Computed values

When the reaction Ru(tmm)(CO)3 → C7H5O3Ru* + H* (by C-H scission; Ru(tmm)(CO)3 = tricarbonyl(trimethylenemethane)ruthenium) at a full inhibitor layer of ethanol (bound by EtOH → C2H5O* + ½ H2; 5.7 per nm²), less one molecule per cell, on clean ruthenium (0001) surface (1.57 nm² supercell) is calculated with optB88-vdW//r²SCAN+rVV10 (remark: not checked against measurements; no path to this product was searched; the inhibitors move aside, over an unknown barrier), the reaction energy from the separated reactants to the adsorbed products is -1.76 eV.
When CH$_{2}$C(C)CH(ads) → CHC(C)CH(ads) + H(ads) on the Mo(111) surface is calculated with optB88-vdW//rev-vdW-DF2 (remark: not checked against measurements), the reaction energy for separately adsorbed reactants and products is -0.12 eV.